[SevenNet-l3i5 (machine-learned potential)] KLaHf2O6 (Pmm2): lowest optical phonon at the zone centre (negative if imaginary) = 42.69 cm⁻¹